oxidation by aqueous H2O2 of the Si-Si bond at a (100)-like SiHF-Si edge site of the H-terminated Si10 cage model of silicon, reactants plus 3 explicit H2O, etchant conc. 1 M, multistep oxidative route
functional: r2SCAN-D4/SMD//B3LYP-D4
remark: this method missed its lab check; in ωB97M-V/SMD it lies below a neighboring minimum, so is no barrier from that side
Gibbs energy of the first transition state relative to the separated reactants (Si-O forms and H transfer, 25 °C): 33.6 kJ/mol

Si0.5Ge0.5(100)-(2×1):Cl surface with one Cl bonded to each dimer atom, recoil ejection of Cl from the surface, kick 25° from the outward normal at a random open azimuth to the Cl atom, which has 1 Cl-Ge bond to the surface and is outermost, 1.22 nm² cell at 0 K
functional: r2SCAN+rVV10 on r2SCAN geometries
remark: not checked against measurements
frozen-atom removal energy (to take neutral Cl far away with every atom frozen): 3.67 eV

the reaction SiCl3F* → SiCl2F* + Cl* on Si-terminated tetragonal MoSi2(112)
functional: rev-vdW-DF2
Si-Cl distance in the transition state (breaking bond): 2.19 Å
magnitude of the transition state's imaginary frequency (rigid slab): 39 cm-1
net Bader charge on the adsorbate in the transition state: -0.44 e
zero-point correction to the forward barrier: -0.03 eV

the reaction CoH(tmeda)Cl* + H* → Co(tmeda)Cl* + H2* on Al/Co-terminated CoAl(110), tmeda: tetramethylethylenediamine
functional: harmonic transition-state theory on optB88-vdW//rev-vdW-DF2
remark: the same calculation in rev-vdW-DF2 missed its lab check on barriers
log10 of the backward rate constant in s⁻¹ (300 °C, per site at unit coverages): 7.1